AgGa2AsSe2 in I-4m2; r²SCAN; electron effective mass m*: 0.06 m_e